Calculated properties

PBEsol on r²SCAN geometries run on tungsten (#229), substitutional Hf on the W site at the maximum of the generalized stacking fault energy (GSFE) curve for 1/2[1-11] slip on the (110) plane (remark: not checked against measurements) finished: segregation energy (on the site nearest the fault plane, negative if bound) = -0.173 eV